Relaxed structures from a DFT study of interstitial O near the interface of amorphous Al2O3 on amorphous In3GaZn2O8

They can include metastable forms and reference structures, such as a clean host or a free molecule. Learned potentials proposed many of the starting structures, and made any amorphous part.

A periodic cell (Al104Ga20In60O317Zn40, charge -2), relaxed in HSE06:
541
Lattice="11 11 0 -11 11 0 0 0 26.1985" pbc="T T T"
O 7.546 9.44 0.239
O 0.369 10.108 0.212
O 0.35 21.041 0.211
In -2.686 3.512 0.308
O -3.455 9.462 0.26
In -2.729 14.525 0.377
O -5.431 7.159 0.606
O 5.547 7.162 0.619
In 2.588 14.753 0.628
In 2.596 3.741 0.664
Zn -4.079 11.22 0.803
Zn 6.926 11.192 0.823
Zn -7.382 11.334 0.793
Zn 3.586 11.345 0.752
O -1.724 5.153 1.047
Ga -5.232 5.269 1.038
O -1.747 16.18 1.016
In 3.477 7.465 1.096
O 1.331 7.739 1.144
In -1.611 9.122 1.114
O -4.997 14.197 1.144
O 5.983 14.175 1.109
Ga -5.251 16.28 1.051
In 3.504 18.453 1.106
In -1.606 20.075 1.078
O 1.343 18.695 1.157
O 3.879 5.215 1.426
In 0.108 6.045 1.408
O 3.887 16.212 1.403
In 0.118 17.001 1.411
Zn 0.056 2.426 1.588
Zn 0.071 13.426 1.611
O -1.818 2.261 1.694
O 3.281 9.683 1.743
O -1.801 13.28 1.716
O -7.717 9.662 1.759
O -7.68 13.028 1.934
O 3.288 13.037 1.907
Zn -9.656 9.698 1.964
Zn 1.343 9.734 1.959
O 1.081 3.936 2.289
O 1.051 15.007 2.26
O -1.534 7.493 2.41
O -5.134 11.136 2.438
O 5.852 11.12 2.435
O -1.551 18.495 2.425
O -2.132 10.522 2.6
O 8.855 10.492 2.568
O -10.127 11.794 2.558
O 0.864 11.819 2.592
O -4.459 5.655 2.748
Zn -2.52 5.706 2.725
Zn -2.519 16.72 2.723
In -5.624 13.133 2.781
In 5.367 13.125 2.754
O -4.458 16.658 2.755
O -7.081 7.257 3.163
O 3.922 7.264 3.151
Zn 4.123 5.157 3.425
Zn 4.133 16.165 3.418
Zn -2.134 2.703 3.527
Ga -0.662 11.101 3.534
Ga 10.336 11.092 3.466
Ga -8.652 12.541 3.481
Ga 2.353 12.559 3.492
O 0.584 6.494 3.596
In -6.75 9.431 3.608
In 4.258 9.445 3.587
O 0.26 9.451 3.636
Zn -2.123 13.709 3.55
O 0.553 17.511 3.628
O 0.246 20.443 3.651
O -1.551 4.477 4.032
O -3.832 12.961 3.97
O 7.157 12.953 3.951
O -1.563 15.496 4.034
Ga -0.787 7.725 4.113
Ga -0.82 18.736 4.14
O -4.862 8.932 4.188
O 6.137 8.931 4.19
In -3.741 10.704 4.173
In 7.252 10.705 4.175
O -6.261 14.497 4.187
O 4.742 14.495 4.151
In 0.657 4.425 4.306
Zn 2.325 7.092 4.301
O -7.5 11.326 4.303
O 3.504 11.342 4.293
In 0.641 15.44 4.314
Zn 2.304 18.095 4.292
O -0.991 1.446 4.606
In -4.556 6.903 4.579
In 6.427 6.897 4.57
O -0.966 12.492 4.641
O 2.681 5.257 4.842
O 2.664 16.262 4.82
O 1.767 2.563 4.901
O 1.76 13.595 4.902
O -2.45 7.148 4.995
O -2.481 18.141 5.025
O -8.099 8.687 5.247
O 2.948 8.687 5.234
Zn 1.202 9.497 5.389
Zn 1.146 20.485 5.43
O -2.177 10.19 5.608
In -4.701 13.876 5.639
In 6.28 13.886 5.614
O -4.141 5.003 5.667
O 8.752 10.157 5.655
O -4.152 15.989 5.681
O -0.148 8.103 5.881
O -0.215 19.116 5.927
O -4.669 11.495 5.998
O 6.309 11.509 5.991
In -2.033 4.954 6.066
Zn -6.691 11.501 6.057
Zn 4.295 11.526 6.055
In -2.054 15.97 6.077
O -5.855 6.941 6.236
In 3.096 3.881 6.253
O 0.131 4.873 6.272
O 5.202 6.961 6.279
In 3.069 14.937 6.274
O 0.096 15.88 6.286
Zn 1.15 1.584 6.548
In 9.154 12.048 6.496
In -1.844 12.058 6.52
Zn 1.154 12.634 6.573
O -6.5 13.383 6.62
O 4.464 13.42 6.601
O -2.91 2.947 6.731
In -2.107 8.408 6.834
O -2.906 13.949 6.78
O -9.911 10.651 6.922
O 1.146 10.684 6.864
In -2.188 19.392 6.886
Zn 0.373 6.585 7.065
In -7.137 8.234 7.124
In 3.902 8.238 7.141
Zn 0.328 17.588 7.09
Zn -5.139 5.491 7.299
Zn -5.139 16.478 7.318
O -0.426 2.126 7.444
O -0.422 13.084 7.519
O -1.651 6.402 7.626
O -6.699 10.263 7.593
O 4.319 10.263 7.57
O -1.69 17.411 7.667
O 2.121 2.798 7.776
O 2.085 13.889 7.805
O 1.799 7.776 7.852
O -3.842 8.744 7.911
O 1.726 18.752 7.911
In -4.568 10.763 8.003
In 6.441 10.752 7.99
O 4.143 15.766 8.044
O 4.157 4.711 8.059
O 7.194 8.757 8.143
Ga 0.917 9.485 8.211
Ga 0.887 20.466 8.287
O -2.644 11.559 8.432
O 8.357 11.569 8.399
O -0.828 9.108 8.73
In -7.004 13.506 8.717
In 3.987 13.558 8.71
In 7.772 13.797 8.838
O -4.189 4.846 8.895
O -5.042 12.715 8.942
O 5.948 12.765 8.873
In -3.234 13.796 8.895
O -4.204 15.822 8.926
O -0.846 20.164 8.919
In 0.352 2.993 9.128
O -6.627 7.975 9.189
In 0.304 14.051 9.168
Zn -2.374 5.596 9.251
O 4.409 8.043 9.263
Zn -2.414 16.629 9.301
O -1.58 3.838 9.704
Zn 2.211 7.522 9.812
In -4.463 8.13 9.796
O 1.774 9.634 9.839
In 3.912 10.075 9.805
O -1.616 14.873 9.771
O -9.167 9.603 9.87
In -7.04 10.033 9.865
O 3.247 12.007 9.851
Zn 2.161 18.493 9.871
In 4.789 5.205 10.03
O -7.671 11.992 9.974
In 4.712 16.288 10.018
In 6.543 8.235 10.117
O -4.937 10.147 10.139
O -0.051 1.227 10.231
O 6.01 10.32 10.169
In -1.764 11.14 10.245
In 9.293 11.082 10.19
Ga -0.882 8.086 10.316
O -0.12 12.306 10.333
O 1.794 3.777 10.387
O -2.532 7.236 10.355
O 1.651 14.911 10.464
O -2.543 18.196 10.509
Ga -0.926 19.108 10.498
O 0.467 6.918 10.613
Zn -9.41 11.422 10.69
Zn 1.554 11.49 10.655
O -6.43 14.253 10.708
O 4.456 14.345 10.671
Zn 5.978 12.428 10.807
O 0.44 17.962 10.781
Zn -5.095 12.609 10.945
O -3.065 12.706 10.938
O 7.982 12.664 10.855
O 3.151 6.308 10.985
O -5.05 6.551 11.093
O 3.124 17.356 11.089
O 5.967 6.41 11.209
O -1.193 9.541 11.497
Ga -8.05 13.857 11.602
Ga 2.873 14.004 11.602
O -1.216 20.57 11.652
In 1.371 5.345 11.833
In -1.893 3.006 11.909
O 3.642 9.522 11.974
In 1.222 16.405 12.016
Zn -3.204 6.537 12.116
O -7.36 9.523 12.066
In -1.86 13.931 12.07
In 4.417 7.439 12.264
In -6.556 7.497 12.291
O -8.924 12.39 12.303
O 2.102 12.465 12.27
Zn -3.153 17.362 12.257
O -0.174 3.936 12.368
O 6.174 8.613 12.44
O -3.079 4.671 12.503
O 5.268 12.289 12.554
O -0.193 14.92 12.606
O -4.836 8.562 12.748
Zn 5.366 10.38 12.708
O -5.715 12.23 12.714
O -2.964 15.572 12.847
O 2.906 4.191 12.857
Zn -5.605 10.336 12.906
O 2.775 15.273 12.929
O -1.01 1.412 13.274
Ga -1.134 9.04 13.302
O -0.95 12.338 13.332
O -2.357 7.664 13.477
O -2.442 18.69 13.55
Ga -1.192 20.053 13.483
Ga 0.808 1.429 13.596
In 2.388 9.387 13.6
Ga 0.874 12.485 13.607
O 0.54 8.389 13.727
In -8.649 9.319 13.711
O 0.775 5.684 13.922
O 3.229 7.417 13.894
O 0.474 19.376 13.942
Ga 5.79 13.25 13.984
O 3.402 18.442 14.033
Al -0.092 4.202 14.088
O 5.641 15.083 14.099
Al -3.502 4.337 14.178
Ga -5.109 13.046 14.225
O 7.632 13.521 14.175
O 0.568 16.726 14.186
Zn 3.841 15.736 14.346
Zn 3.901 4.484 14.38
O -3.293 13.31 14.386
O -5.268 14.884 14.369
Al -0.132 15.152 14.36
In 6.885 8.451 14.517
O 6.117 10.375 14.537
O 1.378 10.95 14.502
Al -3.356 15.165 14.538
In -3.912 8.517 14.62
O -9.645 10.958 14.557
O 0.894 2.891 14.713
O -4.708 10.445 14.714
O -1.585 9.964 14.85
O 0.948 13.837 14.832
O -1.627 4.513 14.893
Al 0.685 7.071 14.91
O 9.338 10.056 14.983
In 9.005 12.195 15.13
Al 0.483 18.107 15.223
O -3.732 5.753 15.336
In -1.797 12.127 15.281
O -1.597 15.018 15.342
O -3.653 16.647 15.549
O 5.427 7.511 15.585
O 3.049 9.31 15.64
O 5.006 12.693 15.613
Al 3.589 7.542 15.747
O -7.961 9.365 15.735
O -0.846 7.228 15.849
Al -2.038 5.907 15.934
Al -7.391 7.627 15.896
O 3.968 5.684 15.952
O -5.391 7.694 15.969
Al 5.877 11.209 16.026
O -5.764 12.577 15.957
O 4.055 16.784 15.991
O 1.858 6.821 16.166
Al 1.849 10.486 16.194
O 1.889 17.874 16.244
O -0.938 18.417 16.242
O 2.949 3.471 16.305
Al -1.244 8.952 16.296
Al -9.192 10.535 16.281
Al -4.857 11.081 16.322
O 2.993 14.554 16.33
Al -5.206 5.874 16.431
Al 5.72 5.9 16.425
Al 1.19 2.63 16.465
O 7.878 8.285 16.519
O 7.435 11.819 16.488
O -0.683 2.053 16.635
O -2.934 8.519 16.639
Al 1.29 13.616 16.601
Al -2.517 17.547 16.646
Al -1.353 20.249 16.593
Al 2.338 5.15 16.706
Al 2.344 16.193 16.722
O -3.175 11.425 16.794
O 2.142 12.08 16.827
O 0.322 9.681 16.885
O -9.009 12.144 16.925
O -0.532 12.978 16.863
Al 4.536 13.892 16.869
Al -6.496 13.871 16.982
O 0.659 15.339 17.01
O 0.351 20.765 17.021
O 0.604 4.269 17.068
Al -1.219 14.66 17.195
O 5.799 15.147 17.172
O 5.525 9.973 17.28
O -5.34 15.191 17.303
O -5.495 9.864 17.432
Al -1.227 3.499 17.503
O -2.142 5.063 17.481
Al -4.467 8.295 17.505
Al 7.138 9.301 17.741
O -2.04 16.203 17.744
O 3.861 7.698 17.806
O -2.958 13.917 17.766
O -7.134 7.762 17.881
O 8.644 10.208 17.856
O -4.215 17.313 17.918
O -4.379 6.435 17.974
O 8.1 13.775 17.973
Al -3.704 4.324 18.133
Al -3.763 15.451 18.131
O 2.675 10.194 18.178
Al 8.051 11.992 18.219
Al 4.187 9.33 18.269
O -8.363 10.292 18.263
Al -3.077 12.275 18.331
O 4.333 12.942 18.326
Al -6.9 9.411 18.376
O 2.508 5.3 18.454
O -6.82 13.019 18.474
O 2.55 16.297 18.467
Al 0.879 9.599 18.61
Al 2.622 12.076 18.631
O 1.518 13.566 18.679
Al 0.909 20.634 18.742
Al -8.483 12.144 18.756
O 1.427 2.591 18.901
Al 2.722 6.96 18.92
Al 2.742 17.947 18.965
Al 1.085 4.377 19.11
O 1.335 7.989 19.137
O -0.724 14.509 19.108
Al 1.081 15.363 19.053
O -0.826 9.107 19.239
O 6.561 11.474 19.182
O -4.519 11.657 19.181
O 1.408 19.008 19.221
O -0.772 3.528 19.269
O -4.182 8.566 19.264
O 6.81 8.599 19.291
O -1.665 11.886 19.33
Al -0.091 12.845 19.333
O -0.697 20.099 19.437
O 0.024 5.77 19.478
O 0.839 11.204 19.452
O 9.364 11.995 19.523
O 0.085 16.777 19.484
O -10.156 11.244 19.62
Al -3.805 17.843 19.613
Al -0.093 1.883 19.66
Al -3.785 6.825 19.675
Al -1.569 16.058 19.811
O -3.498 4.766 19.868
Al -0.326 7.463 19.9
Al 5.166 12.508 19.863
O -3.526 15.716 19.9
O -2.083 17.849 19.945
Al -0.294 18.443 19.945
Al -1.567 5.067 20.02
O -2.077 6.834 20.041
Al -5.937 12.575 19.978
O 4.554 9.372 20.127
O -6.465 9.386 20.169
Al -1.532 10.363 20.218
Al -4.625 10.036 20.286
Al 9.486 10.388 20.252
O 3.435 11.891 20.312
Al 6.394 10.011 20.406
O 3.434 6.802 20.529
O -7.644 11.918 20.452
O 3.483 17.767 20.553
O 5.936 6.438 20.831
O 1.833 4.354 20.93
O -5.035 6.428 20.896
O 5.923 13.864 20.889
O 1.861 15.29 20.869
O -5.122 13.865 20.988
O -3.027 10.235 21.055
O 8.008 10.177 21.128
O 0.478 12.906 21.135
Al -6.16 7.792 21.313
Al 4.815 7.795 21.268
Al 0.944 11.209 21.346
Al -4.837 15.673 21.286
Al 6.136 15.674 21.301
O 0.463 1.918 21.381
Al 3.794 10.512 21.43
O -5.426 11.394 21.4
O 5.601 11.409 21.404
O 2.086 9.873 21.521
Al -7.206 10.516 21.499
Al -10.043 11.193 21.503
Al 2.946 5.537 21.645
O 0.175 7.468 21.605
O -8.913 9.832 21.597
O -1.199 15.683 21.565
Al 2.95 16.479 21.614
O -1.203 4.662 21.71
O -0.578 10.423 21.679
O 0.139 18.429 21.667
O 10.406 10.438 21.775
O -4.838 8.826 21.997
O 6.149 8.812 21.991
Al 1.358 14.076 22.028
Al 1.409 3.133 22.123
O 4.354 4.611 22.224
Al 6.466 12.772 22.228
O 4.377 15.57 22.196
Al -4.507 12.721 22.3
Al 1.695 8.191 22.38
Al 1.706 19.132 22.402
Al 0.093 16.735 22.469
Al 0.136 5.802 22.554
O -7.383 8.243 22.601
O 3.617 8.292 22.567
Al -3.444 9.618 22.647
Al 7.588 9.495 22.679
O 8.139 13.2 22.738
O -2.843 13.308 22.678
O -3.826 4.802 22.827
O 1.91 6.36 22.807
O -3.825 15.873 22.824
O 1.883 17.262 22.774
Al -2.178 15.111 22.93
Al -2.231 3.957 22.96
O -8.229 13.419 23.046
O 2.756 13.411 22.967
O 0.69 4.104 23.35
O -7.026 10.923 23.317
O 3.972 10.918 23.254
O 0.595 15 23.278
Al -0.531 10.067 23.39
O 0.979 11.452 23.391
Al -0.532 20.953 23.437
O -2.014 8.973 23.46
O -9.985 11.389 23.497
Al -6.854 14.423 23.523
Al 4.131 14.391 23.494
O -1.993 19.834 23.48
O -3.973 11.107 23.575
O 7.055 10.961 23.653
O -5.415 13.405 23.701
O 5.574 13.364 23.661
O -1.018 6.055 23.836
Al 2.623 11.849 23.822
O -1.171 16.841 23.77
O 0.741 8.858 23.856
Al -8.353 11.865 23.919
O 0.756 19.768 23.882
O -5.968 6.435 24.086
O 4.988 6.438 24.104
Al -4.42 5.76 24.227
Al -6.857 7.887 24.222
Al 4.096 7.887 24.199
Al 8.358 12.193 24.224
Al -2.475 12.523 24.25
Al -4.469 16.752 24.23
Al -5.587 10.799 24.345
Al 5.376 10.764 24.33
Al -1.734 7.473 24.419
Al -1.749 18.327 24.433
O -1.658 3.533 24.601
O 9.799 11.244 24.579
O -1.173 11.356 24.552
O -1.675 14.358 24.585
O -3.434 7.137 24.812
O -5.632 9.098 24.823
O 5.333 9.075 24.82
O -3.463 18.105 24.831
Al 0.06 14.843 24.926
Al 0.067 3.904 24.956
O 2.786 8.047 25.347
Al 0.524 11.621 25.342
O -6.987 14.396 25.312
O 4.01 14.376 25.275
Al 0.506 0.601 25.355
O 2.818 19.016 25.364
O 2.346 11.622 25.504
O -4.379 4.629 25.587
Al 0.992 8.451 25.624
O -8.667 11.649 25.598
O 7.45 12.756 25.635
Al -5.317 13.581 25.595
Al 5.674 13.551 25.582
O -4.407 15.622 25.589
Al 1.013 19.383 25.639
O -3.546 12.792 25.654
O 0.392 2.331 25.823
O -0.77 7.862 25.836
Al -4.461 8.201 25.809
Al 6.511 8.189 25.807
O 5.173 11.736 25.808
O -5.817 11.756 25.831
O 0.451 13.335 25.85
O -0.748 18.737 25.817
O 1.022 15.926 25.943
O 1.043 4.935 26.012
